{"formula": "Si(001)-(2×1):Cl surface, apart from the reacting sites", "case": "reaction Ge2H6(g) → GeH3* + GeH3* (dissociative adsorption) at the two atoms of one dimer (bare Si and bare Si), periodic surface cell, 2.36 nm²", "xc": "transition-state theory on RPBE//r²SCAN+rVV10", "remark": "r2SCAN+rVV10 missed its lab check on barriers; a lower path may exist", "log10 r (r in s⁻¹ per free site), from the gas phase at 1 Torr and 400 °C": -7.3, "log10 r (r in s⁻¹ per free site), from the gas phase at 1 Torr and 600 °C": -5.2, "log10 r (r in s⁻¹ per free site), from the gas phase at 1 Torr and 800 °C": -3.8, "log10 r (r in s⁻¹ per free site), from the gas phase at 1 Torr and 1000 °C": -2.8}